Calculated properties

Crystal & System & Theory & Remark & Lowest principal value of the saddle's elastic dipole less the ground state's orientation average (positive if it expands the crystal) [eV] & Middle principal value of the saddle's elastic dipole less the ground state's orientation average (positive if it expands the crystal) [eV] & Highest principal value of the saddle's elastic dipole less the ground state's orientation average (positive if it expands the crystal) [eV] \\
\hline
sinoite (disilicon dinitride oxide) & migration of the B interstitial, path: the lowest for long-range travel along one line, charge +3 & DFT-PBEsol & a rival form or path lies close; not checked against measurements & -11.4 & -4.9 & 12.6 \\